orthorhombic NiGe by DFT (LDA) -> density of states within about 0.2 eV of the Fermi level 0.295 states/eV per atom
V2CO (#166), -4.5% biaxial strain in (0001), no Poisson relaxation by DFT-PBE -> density of states within about 0.2 eV of the Fermi level 0.535 states/eV per atom, mean Fermi velocity 4.070 10⁵ m/s, energy relative to the unstrained cell 78.24 meV/atom, mean in-plane stress, positive in tension -32.90 GPa
Gd2SbO2 (I4/mmm) by LAK -> density of states within about 0.2 eV of the Fermi level 0.135 states/eV per atom, spin polarisation near the Fermi level -1.63 %, largest spin moment on one atom 6.710 μB
BaSrCu2O4 (Amm2), +1.6% uniaxial strain along [100], other dimensions held by DFT-PBEsol -> density of states within about 0.2 eV of the Fermi level 0.185 states/eV per atom
Co3Fe (#25), -3% equibiaxial strain in (010) by DFT-r2SCAN -> density of states within about 0.2 eV of the Fermi level 0.989 states/eV per atom, mean Fermi velocity 2.685 10⁵ m/s, spin polarisation near the Fermi level -75.65 %, largest spin moment on one atom 2.740 μB
ordered NiGe0.5Si0.5 (#4), +2% biaxial strain in (001), no Poisson relaxation by DFT-PBEsol -> density of states within about 0.2 eV of the Fermi level 0.389 states/eV per atom, energy relative to the unstrained cell 10.26 meV/atom, mean in-plane stress, positive in tension 6.613 GPa
PtV3 (#223) by DFT-PBE -> density of states within about 0.2 eV of the Fermi level 1.407 states/eV per atom
Pt3PdSi4 (Pm), on the lattice of Pt3NiSi4 by DFT-PBE -> density of states within about 0.2 eV of the Fermi level 0.230 states/eV per atom
ordered W0.5Mo0.5N (#25), [001]–[100] shear strain: +1.5% by DFT-PBEsol -> density of states within about 0.2 eV of the Fermi level 0.513 states/eV per atom, energy relative to the unstrained cell 1.642 meV/atom, shear stress 3.498 GPa
CoCu (P4/nmm) by DFT-PBEsol -> density of states within about 0.2 eV of the Fermi level 0.895 states/eV per atom, mean Fermi velocity 3.333 10⁵ m/s, spin polarisation near the Fermi level -61.19 %, largest spin moment on one atom 1.479 μB, Drude plasma energy (mean over directions) 6.322 eV, Drude plasma energy (in the basal plane) 6.595 eV
Ni2AuPtSi2 (#156), -1.5% equibiaxial strain in (0001) by DFT-r2SCAN -> density of states within about 0.2 eV of the Fermi level 0.392 states/eV per atom, energy relative to the unstrained cell 3.926 meV/atom, mean in-plane stress, positive in tension -2.859 GPa
Cd2Au (#225) by DFT-r2SCAN -> density of states within about 0.2 eV of the Fermi level 0.386 states/eV per atom, mean Fermi velocity 11.49 10⁵ m/s
Sb (Pm-3m), at 1 GPa by PW91 -> density of states within about 0.2 eV of the Fermi level 0.494 states/eV per atom, mean Fermi velocity 15.70 10⁵ m/s
ReMo2 (#69), -1% equibiaxial strain in (001) by LDA (VWN) -> density of states within about 0.2 eV of the Fermi level 0.878 states/eV per atom, mean Fermi velocity 6.616 10⁵ m/s
ThCo2Ge2 (P4/nmm), spins alternating (100) planes by DFT-PBEsol -> density of states within about 0.2 eV of the Fermi level 0.915 states/eV per atom, energy relative to the ferromagnetic start 1.28 meV per Co atom
AlCoRuNb (#99), -1.6% equibiaxial strain in (001) by DFT-PBEsol -> density of states within about 0.2 eV of the Fermi level 0.810 states/eV per atom, mean Fermi velocity 2.738 10⁵ m/s, energy relative to the unstrained cell 7.855 meV/atom, mean in-plane stress, positive in tension -4.941 GPa
InAuMnZr (#99), +3% equibiaxial strain in (110) by DFT-PBE -> density of states within about 0.2 eV of the Fermi level 0.803 states/eV per atom, mean Fermi velocity 3.327 10⁵ m/s, spin polarisation near the Fermi level -48.45 %, largest spin moment on one atom 3.313 μB, mean in-plane stress, positive in tension 4.191 GPa
Sn3Ir2Fe (#65), cell parameters taken from FeCo2Sn3 by DFT-r2SCAN -> density of states within about 0.2 eV of the Fermi level 0.432 states/eV per atom, spin polarisation near the Fermi level -41.12 %, largest spin moment on one atom 1.834 μB
TiMoS4 (P-6m2), on the lattice of WMoS4 by PBE+D3(BJ) (remark: doubtful) -> density of states within about 0.2 eV of the Fermi level 0.155 states/eV per atom
CuPt-ordered InAs0.5Sb0.5, -1% equibiaxial strain in (10-10) by DFT-PBEsol (remark: doubtful) -> density of states within about 0.2 eV of the Fermi level 0.034 states/eV per atom
HfTi4CN4 (#160), -2.25% equibiaxial strain in (0001) by r²SCAN+SOC -> density of states within about 0.2 eV of the Fermi level 0.346 states/eV per atom, energy relative to the unstrained cell 18.26 meV/atom, mean in-plane stress, positive in tension -13.14 GPa
AgIn (P-6m2), +0.75% uniaxial strain along [11-20] by DFT-r2SCAN -> density of states within about 0.2 eV of the Fermi level 0.279 states/eV per atom, mean Fermi velocity 11.69 10⁵ m/s, energy relative to the unstrained cell 0.332 meV/atom, uniaxial stress, positive in tension 0.565 GPa
CrTaP8 (#5), +1% equibiaxial strain in (001) by DFT-r2SCAN -> density of states within about 0.2 eV of the Fermi level 0.243 states/eV per atom
AlBNAs (#156) by r²SCAN+rVV10 -> density of states within about 0.2 eV of the Fermi level 0.102 states/eV per atom
NiCoHfSi2 (#119) by DFT (LDA) -> density of states within about 0.2 eV of the Fermi level 0.753 states/eV per atom, largest spin moment on one atom 0.000 μB
PbTaS2 (#194) by WC -> density of states within about 0.2 eV of the Fermi level 0.328 states/eV per atom
ordered Sn0.5Ge0.5 (#12), +3% equibiaxial strain in (010) by rSCAN -> density of states within about 0.2 eV of the Fermi level 0.423 states/eV per atom
TiAl (P4/nmm) by DFT-PBE -> density of states within about 0.2 eV of the Fermi level 0.926 states/eV per atom
PdCuAgSb (#216) by DFT-r2SCAN -> density of states within about 0.2 eV of the Fermi level 0.265 states/eV per atom, mean Fermi velocity 9.136 10⁵ m/s
PtNi3Si4 (Pm), +1.5% biaxial strain in the (001) plane, other dimensions held by AM05 -> density of states within about 0.2 eV of the Fermi level 0.281 states/eV per atom
CdCaGe (#189) by DFT-PBE (remark: doubtful) -> density of states within about 0.2 eV of the Fermi level 0.106 states/eV per atom
ordered Sn0.25Si0.25Ge0.5 (#160), ε_[0001] = -2.4%, uniaxial by DFT-r2SCAN -> density of states within about 0.2 eV of the Fermi level 0.032 states/eV per atom